Computed values

* In3Ga3Te5Se (#6): PBE (remark: doubtful) mixing enthalpy with respect to P2/m InGaTe2 and P2/m InGaSe2 9.788 meV atom⁻¹
* InGaTeSe (#10): TPSS (remark: doubtful: it includes the strain energy of another functional's geometry) mixing enthalpy with respect to P2/m InGaTe2 and P2/m InGaSe2 29.49 meV atom⁻¹